Simulation summary

## monoclinic copper germanium sulphide (Cc), +0.5% biaxial strain in the (010) plane
DFT (r2SCAN) results
d$_{max}$ from S to its first coordination shell: 2.361 angstrom
strain along the (010) plane normal: -0.356 %

## CGaTaTi (P$\bar{3}$m1)
DFT (r2SCAN) results
min. optical phonon freq. at Γ (imag. as negative): 78.39 cm-1

## 1T-hafnium(IV) telluride (P$\bar{3}$m1), at 1 GPa
DFT-LDA results
min. optical phonon freq. at Γ (imag. as negative): 107.6 cm-1

## Ca$_{4}$F$_{4}$SeTe (Cmmm)
DFT (r2SCAN) results
volume: 18.5 A^3/atom